Computed values

P_In point defect close to the Al2O3/InP(001) interface, In-terminated on the InP side (0.4 Å into the InP from interface 1, the upper cation-terminated (001) face of InP against Al2O3, at a site bonded to 3 O + 2 P) was studied in TASK (remark: one site in one model; a metastable level in HSE06; includes a wider rearrangement of the stack; the same calculation in HSE06 missed its lab check), where its (+2/+1) charge transition level above the VBM of InP equals 1.72 eV.